Within harmonic transition-state theory on RPBE//rev-vdW-DF2, the loss of one H atom from adsorbed AlHI to the Al/Co-terminated CoAl(110) surface, leaving AlI* and H* is found to have a log10 of the site-normalized backward rate constant in s⁻¹ at unit coverages, 300 °C of 11.7.
the gas-phase electron-impact dissociative ionization e + YOBr → YO⁺ + Br + 2e was studied in ωB97M-V//ωB97X-D3(BJ) (remark: not checked against measurements), where its thermochemical threshold at 0 K equals 10.11 eV.
The reaction O-HfCl3* + H2O + H2O → O-HfCl2(OH)* + HCl + H2O (co-reactant's ligand exchange; following O-H* + HfCl4 → O-HfCl3* + HCl; the grafted Hf is bonded to one O and one OH of the surface) on α-cristobalite SiO2(101) with 4.9 single silanols per nm² (1.63 nm² cell) was studied in transition-state theory on HSE06-D3(BJ)//r2SCAN+rVV10 (remark: r2SCAN+rVV10 missed its lab check on barriers; a lower path may exist; the products lie above the transition state; the saddle may be that of another motion), where its log10[k(100 °C)/s⁻¹], starting from the adsorbed state equals -3.8, its log10[k(200 °C)/s⁻¹], starting from the adsorbed state equals -0.3, its log10[k(300 °C)/s⁻¹], starting from the adsorbed state equals 2.0 and its log10[k(400 °C)/s⁻¹], starting from the adsorbed state equals 3.7.
Within r2SCAN-D4//ωB97X-D3(BJ), the product complex of the gas-phase protolysis Al(CH3CH(CH3)O)(CH3)2 + HI → Al(CH3)2I + CH3CH(CH3)OH (singlet) (remark: not checked against measurements) is found to have a ΔH(298 K) relative to separated reactants of -119.0 kJ mol⁻¹.
Within RPBE on rescaled r2SCAN geometries, a free-standing 0.81 nm diameter [110] nanowire of NiSi₂ (#225) (15 atoms per repeat, as Ni5Si10, 300 K, current along the wire) (remark: not checked against measurements; run without spin, though it may be magnetic) is found to have a ballistic Landauer conductance of 4.09 G₀, a ballistic conductance per unit area of 0.598 ×10¹⁵ S/m², a ballistic G/A as a fraction of the bulk value of 1.00 and a (σ/τ)/(σ/τ)_bulk at equal constant τ of 0.728.
Within r2SCAN+rVV10, the reaction [C5H7O2]* + RuCpEt(CO)2 → [C5H7O2]Ru(C5H5)Et(CO)* + CO (RuCpEt(CO)2 = dicarbonyl(cyclopentadienyl)(ethyl)ruthenium) at a full inhibitor layer of acetylacetone (enol) (bound by Hacac + NH2* → C5H7O2* + NH3; 3.4 per nm²), less one molecule per cell, on amorphous Si3N4 with 4.3 NH2 and 4.3 NH per nm² (1.16 nm² cell) (remark: not checked against measurements; its edge-sharing tetrahedra may be unusually reactive; one patch of a glass that a learned potential made; the slab has a lower form) is found to have a ΔE_rxn (separated reactants → adsorbed products) of 0.90 eV.
the gas-phase reaction Bi(hmds)3 → Bi(hmds)2 + hmds (hmds: bis(trimethylsilyl)amido) was studied in a collision-limit estimate on ωB97M-V//PBE0-D3(BJ) (remark: not checked against measurements), where its log10 of an upper bound on the high-pressure rate constant in s⁻¹ at 200 °C equals -1.3, its log10 of an upper bound on the high-pressure rate constant in s⁻¹ at 300 °C equals 3.1 and its log10 of an upper bound on the high-pressure rate constant in s⁻¹ at 400 °C equals 6.2.
Within transition-state theory on rev-vdW-DF2//r2SCAN+rVV10, the reaction SiHCl3 → SiHCl2* + Cl* (opening one of the surface's Si-Ge bonds) on Si₀.₅Ge₀.₅(100)-(2×1):Cl (1 Cl per dimer atom) (1.22 nm² cell, gas at 10 Pa) (remark: this method missed its lab check on sticking probabilities; a lower path may exist; one random arrangement of the alloy; the product can fall back, so it assumes a further step that takes 1 s; with estimated vibrations) is found to have a common logarithm of the net per-site reaction rate in s⁻¹ at 150 °C, competition from other reactions ignored of -28.6, a common logarithm of the net per-site reaction rate in s⁻¹ at 250 °C, competition from other reactions ignored of -25.5, a common logarithm of the net per-site reaction rate in s⁻¹ at 350 °C, competition from other reactions ignored of -23.5 and a common logarithm of the net per-site reaction rate in s⁻¹ at 450 °C, competition from other reactions ignored of -22.1.
Within r2SCAN meta-GGA, F_O in amorphous In-Zn oxide (In:Zn = 1:5) (at an O site originally bonded to Zn at 1.94 Å, Zn at 1.94 Å, Zn at 2.03 Å, Zn at 2.14 Å, Fermi level at the conduction band minimum, against ½F2 and ½O2) (remark: a learned potential made the glass; not checked against measurements; one site in one model) is found to have a formation energy of the defect in the +1 charge state of -1.78 eV.
An O atom (bonded to 1 W at 1.85 Å and 1 Hf at 1.96 Å with an angle of 126°; 1.5 Å into the orthorhombic Hf0.5Zr0.5O2 from the electrode's outer plane that the polarization points away from) in a stack of orthorhombic Hf₀.₅Zr₀.₅O₂ film between (001)-oriented tungsten electrodes, with 6.0 extra oxygen atoms per square nanometer was studied in r2SCAN ΔSCF (remark: atoms' shifts narrowly missed their lab check; one small model of the interface; the stack has a lower, rebuilt form; the shift's zero is unsure by a few tenths of an eV), where its ΔEB(O 1s) relative to the average at 3–5.5 Å from the metal in orthorhombic Hf₀.₅Zr₀.₅O₂ equals -0.60 eV.
the first intermediate in the aqueous cleavage of the Ge-O bond of GeF3-OSiH3 (a cluster model of SiGe's oxide) by F⁻ (3 further explicit waters, etchant at 1 mol/L, associative path; at this point: adduct) was studied in ωB97M-V/SMD//B3LYP-D4, where its WBI(Ge–O_leaving) equals 0.68, its partial charge on the central Ge from IAO population analysis equals 1.86 e and its IAO charge on the leaving O equals -0.97 e.
the first Si-N cleavage intermediate (silicon nitride cluster model SiF₃-NH₂, etching species HF₂⁻, aqueous) (3 further explicit waters, etchant at 1 mol/L, associative path; at this point: adduct) was studied in ωB97M-V/SMD//B3LYP-D4, where its WBI(Si–N_leaving) equals 0.77, its partial charge on the central Si from IAO population analysis equals 2.00 e and its IAO charge on the leaving N equals -1.03 e.
Within LAK on r2SCAN geometries, an O atom (bonded to 3 In and 1 Zn at 2.00 to 2.31 Å) in amorphous multicomponent oxide with In, Ga and Zn cations in a mole ratio of 1:1:2 (defect-free, quenched sample 4) (remark: such values missed their lab check; a learned potential made the glass) is found to have a ¹⁷O quadrupole coupling C_Q (eQV_zz/h) of -3.09 MHz.
A Si atom (bonded to 3 C and Cl) of intact adsorbed SiMe3Cl on bare W(110) surface (coverage 0.88 per nm²) was studied in r2SCAN+rVV10 (remark: at best metastable, as a reacted form is lower), where its minimum Si–C bond length equals 1.85 Å, its Si-C bond length (max) equals 1.86 Å, its bond length d(Si-Cl) equals 2.15 Å and its z coordinate relative to the highest non-hydrogen atom of the slab without adsorbate equals 4.0 Å.
Lu-doped wurtzite GaN with Lu on 4.17% of cation sites (stress-free, one quasi-random Ga46Lu2N48 cell) was studied in r2SCAN+rVV10 (remark: not checked against measurements), where its a lattice parameter equals 3.198 Å and its cell length c equals 5.194 Å.
the gas-phase dissociative electron attachment e⁻ + IrO2Br2 → IrOBr2 + O⁻ was studied in r2SCAN-D4//ωB97X-D3(BJ) (remark: not checked against measurements), where its thermochemical threshold at 0 K equals 2.24 eV.
Within r2SCAN-D4//ωB97M-V, the gas-phase reaction BH2(nPr) → BH3 + propene (remark: the same calculation in ωB97M-V missed its lab check; the saddle lies below the separated products) is found to have a one-step enthalpy of the transition state relative to the reactants at 298 K of 66.0 kJ mol⁻¹.
substitutional F at the O site in a-InGaZnO with In:Ga:Zn = 1:4:1 (at an O site originally bonded to Ga at 1.81 Å, Ga at 1.91 Å, In at 2.12 Å) was studied in HSE06 hybrid DFT (remark: a learned potential made the glass; not checked against measurements; one site in one model), where its (+/-) defect level below the bottom of the conduction band equals -0.82 eV.
the Zr_N substitutional defect in freestanding single-layer β-ZrNCl was studied in rev-vdW-DF2 (remark: depends on the cell's size; the same atoms are lower as another defect; not checked against measurements), where its formation energy when neutral (from hcp Zr and N2 gas) equals 7.41 eV.
gaseous GeH3Ph (name: phenylgermane) was studied in ωB97X-D3(BJ), where its center-to-ligand Ge-H separation equals 1.538 Å, its center-to-ligand Ge-C separation equals 1.942 Å, its minimum bond angle θ(C–Ge–H) equals 109 °, its maximum C-Ge-H angle equals 111 °, its smallest H–Ge–H bond angle equals 108 ° and its widest angle at germanium between two Ge–H bonds equals 109 °.
Within HSE06 on r2SCAN geometries, an In atom (bonded to 6 O at 2.13 to 2.35 Å) in amorphous multicomponent oxide with In, Ga and Zn cations in a mole ratio of 3:1:2 (defect-free, quenched sample 2) (remark: such values missed their lab check, which had only other elements; a learned potential made the glass) is found to have a ¹¹⁵In nuclear quadrupole coupling constant (C_Q) of -153 MHz.
the Cl-loss channel forming CuCl⁻ in DEA to gaseous CuCl₂ was studied in PBE0-D3(BJ)//ωB97X-D3(BJ) (remark: not checked against measurements; the double hybrid and the other functionals disagree), where its thermochemical threshold at 0 K equals 1.36 eV.
Within r2SCAN+rVV10, the reaction SiCl2(g) + CH3* → CH2(SiHCl2)* (insertion in a surface bond) at a surface C atom on otherwise H-terminated 4H-SiC(000-1) (a neighbouring C bears H, 0.98 nm² cell) is found to have a QTAIM (Bader) charge of the reacting C atom at the transition state of -0.27 e, a QTAIM (Bader) charge of the reacting H atom at the transition state of -0.46 e and a QTAIM (Bader) charge of the reacting Si atom at the transition state of 2.12 e.
The reaction AlCl2* → AlCl* + Cl* (decomposition of an adsorbed fragment; the group's Cl moves to a surface Si atom that is two bonds from its site, and its Al atom bonds to a surface Si atom that is three or more bonds from its site) at the two atoms of one dimer (Si-AlCl2 and Si-Cl) on otherwise uncovered silicon (001) surface with 2×1 periodicity (2.36 nm² cell) was studied in transition-state theory on HSE06-D3(BJ)//r2SCAN+rVV10 (remark: r2SCAN+rVV10 missed its lab check on barriers; the saddle may be that of another motion; the surface rearranged as it relaxed), where its base-10 logarithm of the rate constant (s⁻¹) at 400 °C, with an intermediate as the initial state equals 10.6, its base-10 logarithm of the rate constant (s⁻¹) at 600 °C, with an intermediate as the initial state equals 11.1, its base-10 logarithm of the rate constant (s⁻¹) at 800 °C, with an intermediate as the initial state equals 11.4 and its base-10 logarithm of the rate constant (s⁻¹) at 1000 °C, with an intermediate as the initial state equals 11.7.